First-principles data

WC run on Ga5AlP4As2 (P3m1), neutral P vacancy (site 3 of 4), 36-atom cell finished: computed HOMO-LUMO energy gap ΔE_HL = 0.000 eV
DFT (LDA) run on GaAl4As3Sb2 (Cm), Sn substituting for Al (site 4 of 4), 1 in 12 finished: computed HOMO-LUMO energy gap ΔE_HL = 0.000 eV
DFT (r2SCAN) run on ZnCdO2 (P3m1), neutral native zinc interstitial (Zn_i), 36 atoms/cell finished: computed HOMO-LUMO energy gap ΔE_HL = 0.000 eV
DFT-PBE run on Sn3Zn2HgP6 (P-4m2), neutral tin vacancy (V_Sn) (site 2 of 2), 24 atoms/cell finished: computed HOMO-LUMO energy gap ΔE_HL = 0.000 eV
DFT-PBE run on Cu2InGaS4 (I-4), neutral In-on-Cu antisite (site 1 of 2), 32-atom cell finished: computed HOMO-LUMO energy gap ΔE_HL = 0.000 eV
DFT-PBEsol run on α-quartz germanium dioxide (P3221), neutral germanium vacancy (V_Ge), 27 atoms/cell finished: computed HOMO-LUMO energy gap ΔE_HL = 0.362 eV
DFT (LDA) run on W2S3Se (Pmm2), antimony substitutional on tungsten (Sb_W) (site 1 of 4), Sb doping level: 25% finished: computed HOMO-LUMO energy gap ΔE_HL = 0.000 eV
DFT-PBEsol run on AlGaIn2As4 (R3m), germanium substitutional on gallium (Ge_Ga), 1-in-4 replacement finished: computed HOMO-LUMO energy gap ΔE_HL = 0.000 eV
LAK run on Sn2SeTe (R-3m) finished: computed HOMO-LUMO energy gap ΔE_HL = 0.000 eV
PW91 run on SnSi7C8 (R3m), Ga substituting for Si (site 5 of 7), 14.3% Ga finished: computed HOMO-LUMO energy gap ΔE_HL = 0.000 eV
DFT (r2SCAN) run on TaSrNO2 (C2/m), neutral tantalum vacancy (V_Ta) (site 2 of 3), 40 atoms/cell finished: computed HOMO-LUMO energy gap ΔE_HL = 0.000 eV
r²SCAN+D4 run on hexagonal sodium bismuthide (P63/mmc), neutral native bismuth interstitial (Bi_i), 24 atoms/cell finished: computed HOMO-LUMO energy gap ΔE_HL = 0.000 eV